First-principles data

| compound | case | method | remark | intrinsic-atomic-orbital (IAO) charge of Si (ground state) [e] |
|---|---|---|---|---|
| SiO2 on Si(001) (model 3) | Si atom (bonded to 2 O at 1.63 Å, 1 S at 2.12 Å and 1 Si at 2.31 Å; bonded to the added S; 0.1 Å into the Si from the interface) at a regular Si-Si bond with added S (charge 0; 1.5 Å into the Si from the interface) in a stack | hybrid DFT (HSE06) | one small model of the interface | 1.20 |
| 4H-SiC with SiO2 films on its polar faces | Si atom (bonded to 4 O at 1.60 to 1.65 Å; 1.6 Å from the defect's centre; 3.7 Å into the amorphous SiO2 from the interface at the Si face (0001) of 4H-SiC) at an O dangling bond (backed by one Si) (charge 0; spin moment 1 μB; 3.3 Å into the amorphous SiO2 from the interface at the Si face (0001) of 4H-SiC) in a stack | hybrid DFT (HSE06) | one small model of the interface | 1.82 |
| HfO2/SiO2 on Si(001) (model 2) | Si atom (bonded to 4 O at 1.58 to 1.66 Å; 2.6 Å into the amorphous SiO2 from the SiO2/HfO2 interface nearest the channel's upper face) in a stack | hybrid DFT (HSE06) | one small model of the interface | 1.80 |